When LaY2AlC [P4/mmm] is calculated with r²SCAN (remark: doubtful: the cell and its end members may not have kept one structure), the energy of mixing ΔE_mix (reference states: Y3AlC and La3AlC, both in space group Pm-3m) is 43.09 meV atom⁻¹.